Au1 Nb5 Pd4 (P4/mmm) by DFT-PBEsol => density of states within about 0.2 eV of the Fermi level 0.786 states/eV per atom
PdNi, (001) film, about 9 Å thick ({311} on the underlying cubic axes), with Co for the outermost Pd by DFT-PBEsol => work function 4.82 eV